Computed values

With r²SCAN, we obtain for the Mo/O/Mo sandwich with bcc (001) leads and an O coverage of 28.5 atoms/nm² (written bottom/top, parallel close-packed rows) (remark: an idealized interface; a lower structure may exist) a Bader charge per area on the O (positive = electron loss) of -32.8 e/nm².